Computed values

Formula	Symmetry	System	Functional	Remark	Result
baddeleyite-type HfO₂	-	interstitial Ta (Taᵢ), net spin 0 μB at charge +1 and 1 μB at charge 0	DFT-r2SCAN	such values missed their lab check	Franck–Condon relaxation energy in charge state +1 after a vertical transition from charge state 0 0.75 eV; dimensionless Huang–Rhys coupling constant S for the defect relaxing in charge state +1 from its charge 0 geometry 28; accepting-mode phonon energy ħΩ for charge state +1, along the +1/0 configuration coordinate 19 meV; accepting-mode phonon energy ħΩ for charge state 0, along the +1/0 configuration coordinate 23 meV
Si-I	-	C–Cu complex (C_Si–Cuᵢ), net spin 0 μB at charge +1 and 1 μB at charge 0	DFT-HSE06	one charge is never the lowest (negative U); the pair isn't bound at some charges; such values missed their lab check	Franck–Condon relaxation energy in charge state +1 after a vertical transition from charge state 0 0.03 eV; dimensionless Huang–Rhys coupling constant S for the defect relaxing in charge state +1 from its charge 0 geometry 0.81; accepting-mode phonon energy ħΩ for charge state +1, along the +1/0 configuration coordinate 34 meV; Franck–Condon relaxation energy in charge state 0 after a vertical transition from charge state +1 0.02 eV; dimensionless Huang–Rhys coupling constant S for the defect relaxing in charge state 0 from its charge +1 geometry 0.74; accepting-mode phonon energy ħΩ for charge state 0, along the +1/0 configuration coordinate 31 meV
α-quartz SiO₂	P3₂21, No. 154	S–vacancy complex (SO–VO), net spin 1 μB at charge -1 and 0 μB at charge -2, in a metastable form at charge -1	DFT-r2SCAN	the same atoms are lower as another defect; it has rearranged away from the named sites; such values missed their lab check	Franck–Condon relaxation energy in charge state -1 after a vertical transition from charge state -2 2.86 eV
beta-Si3N4	P63/m	Sb on N's site, on the N site with 3 Si neighbours at a mean 1.74 Å, net spin 1 μB at charge -1 and 0 μB at charge -2, in a metastable form at charge -2	HISS	it has rearranged away from the named sites; one charge is never the lowest (negative U); such values missed their lab check	Franck–Condon relaxation energy in charge state -1 after a vertical transition from charge state -2 1.75 eV; dimensionless Huang–Rhys coupling constant S for the defect relaxing in charge state -1 from its charge -2 geometry 31; accepting-mode phonon energy ħΩ for charge state -1, along the -1/-2 configuration coordinate 53 meV; Franck–Condon relaxation energy in charge state -2 after a vertical transition from charge state -1 1.53 eV; dimensionless Huang–Rhys coupling constant S for the defect relaxing in charge state -2 from its charge -1 geometry 23; accepting-mode phonon energy ħΩ for charge state -2, along the -1/-2 configuration coordinate 61 meV